amorphous In-Ga-Zn oxide (In:Ga:Zn = 5:1:3), O atom (bonded to 2 In and 2 Zn; 2.86 Å from the defect) at interstitial H (charge -1; as H on metal; nearest metals In at 2.0 Å, In at 2.0 Å, Zn at 2.4 Å, Zn at 2.8 Å and In at 3.6 Å) by DFT (r2SCAN) (remark: such values missed their lab check; a learned potential made the glass; usually not the lowest form at this charge) → ¹⁷O QCC (C_Q) 1.90 MHz, electric field gradient asymmetry parameter 0.16
non-crystalline InGaZnO₄ formed by cooling at 3 kelvin per picosecond, O atom (bonded to 1 In and 2 Ga; 3.75 Å from the defect) at an O vacancy (charge +2; the missing O was bonded to 1 Ga and 2 Zn; nearest metals Ga at 2.0 Å, Zn at 2.1 Å, Zn at 2.7 Å, Ga at 3.1 Å and Ga at 3.1 Å) by HSE06 on r2SCAN geometries (remark: such values missed their lab check; a learned potential made the glass; the structure isn't a minimum in HSE06; includes a lasting rearrangement of the glass) → ¹⁷O QCC (C_Q) 4.49 MHz